Task: estimate the r2SCAN+rVV10 result for Ge₆InSe₈ [R-3].
Answer: ρ × λ (worst axis) 88.3 ×10⁻¹⁶ Ω m²

Q: What does DFT (r2SCAN) give for Ca₅Mg₄Sr [P4/mmm]?
A: The ρ × λ (worst axis) is 16.4 ×10⁻¹⁶ Ω m².

Q: What does DFT (r2SCAN) give for Au₇GeSr₂ [P-4m2]?
A: The ρ × λ (worst axis) is 35.9 ×10⁻¹⁶ Ω m².

Q: What does DFT (r2SCAN) give for OSc₅ [C2/c]?
A: The ρ × λ (worst axis) is 49.5 ×10⁻¹⁶ Ω m² and the spin polarization of the current is 4 %.

Q: What does DFT (r2SCAN) give for Co₄FeGa₂V [R-3m]?
A: The ρ × λ (worst axis) is 472 ×10⁻¹⁶ Ω m².

Task: estimate the DFT (r2SCAN) result for LaRuPdSi2 [I-4m2].
Answer: ρ × λ (worst axis) 20.5 ×10⁻¹⁶ Ω m²

Task: estimate the DFT (r2SCAN) result for PdPtZn₆ [P4/mmm].
Answer: ρ × λ (worst axis) 9.12 ×10⁻¹⁶ Ω m²

Q: What does DFT (r2SCAN) give for Co₂GaGe₂ [P-3m1]?
A: The ρ × λ (worst axis) is 29.9 ×10⁻¹⁶ Ω m².

Task: estimate the r2SCAN+rVV10 result for Y8GaGe3Te4 [R-3m].
Answer: ρ × λ (worst axis) 71.4 ×10⁻¹⁶ Ω m² and spin polarization of the current -4 %

Task: estimate the r2SCAN+rVV10 result for La₃SSe₂ [Immm].
Answer: ρ × λ (worst axis) 16.8 ×10⁻¹⁶ Ω m²

Task: estimate the DFT (r2SCAN) result for B₂BaLaPt₈ [P6/mmm].
Answer: ρ × λ (worst axis) 43.4 ×10⁻¹⁶ Ω m²

Task: estimate the DFT (r2SCAN) result for Ag₂Al₅Ba [Immm].
Answer: ρ × λ (worst axis) 24.9 ×10⁻¹⁶ Ω m²